hexagonal Y4ZnN3 in P6_3/mmc, neutral missing yttrium atom (6-fold site), 48-atom supercell / BEEF-vdW / N(E) within ~0.4 eV of E_F: 0.429 states/eV per atom
tetragonal SrPd4Bi2(100) in P4_2/mnm, 12.3 Å thick / r2SCAN+SOC (remark: doubtful: it includes the strain energy of another functional's geometry) / γ_surf: 0.71 J m⁻²
monoclinic Sn5PbO8 in P2/m / r2SCAN / reflectance R at λ = 589 nm: 15.22 % / refractive index at 589 nm: 2.231 / k at 589 nm: 0.295 / refractive index at 193 nm: 2.079 / k at 193 nm: 1.326
tetragonal MoCr3Rh4(100) in I4/mmm, 3.7 Å thick / r2SCAN (remark: not the ground state; doubtful) / N(E) within ~0.2 eV of E_F: 1.379 states/eV per atom / largest single-site spin moment (m_max): 3.357 Bohr magnetons
V7Ge in I4/mmm, neutral Ge-on-V antisite (site 2 of 3), 32-atom cell / r2SCAN / average displacement of first-nearest-neighbor atoms away from the defect site: 0.056 Å / maximum host-atom displacement: 0.133 Å
Mo3VTe8 in Pmm2 / r2SCAN / N(E) within ~0.4 eV of E_F: 0.341 states/eV per atom / DOS spin polarization near E_F: -11.54 % / largest single-site spin moment (m_max): 1.249 Bohr magnetons
face-centered cubic Au / PBEsol (remark: doubtful) / N(E) within ~0.4 eV of E_F: 0.354 states/eV per atom
tetragonal TaW2Mo in P4/mmm, substitutional hafnium on the tantalum site, 1 out of 8 / optB88-vdW (remark: doubtful: it includes the strain energy of another functional's geometry) / substitution energy: 0.35 eV
orthorhombic La5AuSn2 in Pbam, substitutional germanium on the tin site, 1 out of 8 / r2SCAN+SOC / N(E) within ~0.4 eV of E_F: 0.873 states/eV per atom
monoclinic ordered In0.2Al0.8As0.4Sb0.6 in Cm / PET-MAD-S 1.6+D3(BJ) (machine-learned potential) / Debye temperature (elastic): 284.6 K
TiV3O8 in C222 / PBEsol (remark: doubtful: the cell and its end members may not have kept one structure) / energy of mixing ΔE_mix (reference states: TiO2 and VO2, both in space group I41/amd): 15.94 meV per atom
TaAu2Cu, (110)-oriented film, about 8 Å thick, with silver in place of the outermost gold / HISS+SOC / calculated band gap: 0.00 eV
orthorhombic Pd3Te2 in Cmcm, substitutional cadmium on the palladium site (9-fold site), 5.56% Cd doping / PBEsol / N(E) within ~0.4 eV of E_F: 0.505 states/eV per atom
VMo2NbS8 in Cm, neutral S-on-Mo antisite (site 2 of 2), 24-atom cell, from the pure elements / rVV10 / ΔE_f: 4.45 eV
monoclinic Mg2VI6 in C2/m / r2SCAN+rVV10 / volume: 33.6 Å³/atom
SrPt3 in R-3m, neutral Pt vacancy (site 3 of 3), 36-atom cell, Pt-rich / r2SCAN+D3(BJ)-ATM / ΔE_f: 2.00 eV